According to DFT (PBEsol), the (100) face of monoclinic Ba2InTe4 (P2_1/m) (7.8 Å thin film) has a surface energy per unit area of 0.37 J m-2.
At the DFT (PBEsol) level, the (110) surface of CdZnS2 (Pna21) (10.3 Å film) shows a theoretical VBM–CBM gap of 1.66 eV.
According to MN12-SX, the point defect Va_{Se}⁰ (site 2 of 4) in monoclinic Mg2Cd3SSe4 (Cm) (30-atom simulation cell) has a theoretical largest energy gap near the Fermi level of 2.207 eV and a theoretical gap between the highest occupied and lowest unoccupied levels of 2.207 eV.
At the HISS level, a neutral Pt vacancy (site 2 of 4) in Ta2Pt9Al (P4/mmm) (24-atom cell) shows a mean density of states in a window of roughly ±0.4 eV centred on EF of 0.352 states/eV per atom.
According to hybrid DFT (HSE06), hexagonal MgAg3 (P6_3/mmc) has a theoretical VBM–CBM gap of 0.00 eV.
According to DFT (LDA), the (10-10) surface of Y3Ni2CuAl3 (P-62m) (18.1 Å film) (remark: doubtful: it includes the strain energy of another functional's geometry) has a surface energy per unit area of 1.75 J m-2.
At the HSE06+D3(BJ) level, trigonal VSn3Se8 (P-3m1) shows a total magnetic moment per atom of 0.15 μB per atom.
According to DFT (LDA), the (100) face of monoclinic Cu7Al3 (C2/m) (19.2 Å thin film) has a mean density of states in a window of roughly ±0.2 eV centred on EF of 0.299 states/eV per atom.
According to MGGAC, the (100) face of monoclinic WTiSiGe3 (C2) (6.3 Å thin film) has a work function Φ of 4.62 eV.
At the DFT (r2SCAN) level, the point defect N_{i}⁰ in orthorhombic Ag4Al3 (Immm) (35-atom simulation cell) shows a mean density of states in a window of roughly ±0.4 eV centred on EF of 0.259 states/eV per atom.
According to SCAN0, monoclinic Nb2O5 (C2/m) has a theoretical largest energy gap near the Fermi level of 5.078 eV and a theoretical gap between the highest occupied and lowest unoccupied levels of 5.078 eV. In the lab, Nb2O5 (phase not stated) shows a band gap of 3.4 eV (approximate).
According to DFT (PBEsol), the point defect P_{Te} in trigonal Hf6NiTe2 (P31m) (substitution level 1/6) has a mean density of states in a window of roughly ±0.4 eV centred on EF of 0.627 states/eV per atom.
At the MACE-MPA-0 (machine-learned potential) level, monoclinic Mg2Cd4S4TeSe (Cm) shows an average volume per atom of 27.6 Å³/atom.
At the hybrid DFT (HSE06) level, the point defect Va_{I}⁰ (site 1 of 3) in monoclinic CsTaI6 (C2/c) (32-atom simulation cell) shows a theoretical largest energy gap near the Fermi level of 1.064 eV, a theoretical gap between the highest occupied and lowest unoccupied levels of 0.565 eV, a net magnetic moment of the simulation cell (spin only) of 1 μ_B and a largest on-site spin moment of 0.718 μ_B.
At the DFT (r2SCAN) level, tetragonal K2NaSbO4 (I-4) (remark: doubtful: it includes the strain energy of another functional's geometry) shows a heat of formation of -1.76 eV/atom.
According to r2SCAN+D3(BJ), YPdBC (P4/nmm) has a theoretical VBM–CBM gap of 0.00 eV.
At the OFR2 level, orthorhombic Ta6W5Mo (Immm) shows a mean density of states in a window of roughly ±0.4 eV centred on EF of 0.777 states/eV per atom.
At the PET-OMat-S (machine-learned potential) level, the point defect Xe_{i}⁰ in tetragonal Sr2AuGa4Ge3 (P-4m2) (40-atom cell, μi = μi(pure element)) shows an E_f of 5.14 eV.
According to hybrid DFT (HSE06), a film, in (101) orientation, of PtAl4Ge (thickness ≈ 14 Å, indices referred to the ordered cell, Tl substituted for the outermost Al) has a theoretical VBM–CBM gap of 0.00 eV.
According to BEEF-vdW, the (010) face of orthorhombic V5Cu (Cmmm) (6.0 Å thin film) (remark: doubtful: it includes the strain energy of another functional's geometry) has a surface energy per unit area of 2.99 J m-2.
At the hybrid DFT (HSE06) level, the point defect Mg_{i}⁰ in rhombohedral Mg2RhBiO6 (R3) (40-atom simulation cell) shows a theoretical largest energy gap near the Fermi level of 2.091 eV and a theoretical gap between the highest occupied and lowest unoccupied levels of 0.039 eV.
At the DFT (r2SCAN) level, the point defect In_{Si} in monoclinic Hf3Ni4Ge2Si2 (C2/m) (substitution level 1/6) shows a mean density of states in a window of roughly ±0.4 eV centred on EF of 0.375 states/eV per atom.
At the mBEEF level, CrAg8 (I4/mmm) shows a mean density of states in a window of roughly ±0.4 eV centred on EF of 0.279 states/eV per atom and a largest on-site spin moment of 4.099 μ_B.
At the DFT (r2SCAN) level, orthorhombic SrSnS3 (Cmcm) shows an a of 3.822 Å, a lattice parameter b of 12.69 Å and a cell length c of 9.531 Å.
At the DFT (LDA) level, the (100) face of tetragonal Ni3Sb (I4/mmm) (7.3 Å thin film) shows a theoretical VBM–CBM gap of 0.00 eV.
According to DFT (PBEsol), the (11-20) face of trigonal NaLiZnTe2 (P3m1) (8.8 Å thin film) has a surface energy per unit area of 0.30 J m-2.
According to r2SCAN-L, TiMoCN (P63mc) has a mean density of states in a window of roughly ±0.4 eV centred on EF of 0.472 states/eV per atom, a spin polarization near EF of -3.06 % and a largest on-site spin moment of 0.569 μ_B.
According to SCAN+rVV10, the (10-10) surface of Ca3Bi2Sb (P63/mcm) (21.5 Å film) (remark: doubtful) has a work function Φ of 3.91 eV.
According to hybrid DFT (HSE06), the point defect Va_{Zr}⁰ in cubic FeZrF6 (32-atom simulation cell) has a mean density of states in a window of roughly ±0.4 eV centred on EF of 0.056 states/eV per atom, a spin polarization near EF of -24.26 %, a net magnetic moment of the simulation cell (spin only) of 20 μ_B and a largest on-site spin moment of 4.344 μ_B.
At the PET-MAD-S 1.6 (machine-learned potential) level, tetragonal Sr2BiF2 (I4/mmm) shows an incompressibility of 46 GPa.
At the DFT (r2SCAN) level, the (100) face of orthorhombic BaMgY2O5 (Immm) (5.6 Å thin film) shows a surface energy per unit area of 1.45 J m-2.
At the r2SCAN+D3(BJ)-ATM level, the (010) surface of SrLaAgSTe2 (Cmcm) (7.2 Å film) shows a surface energy per unit area of 0.60 J m-2.